{"formula": "zinc-blende ZnSe", "sg": "F-43m", "case": "Ge on Zn's site", "xc": "r2SCAN", "Ge–Se nearest-neighbour bond length for charge +2 [Å]": 2.40, "magnitude of the Ge displacement from its lattice site for defect charge +2 [Å]": 0.01}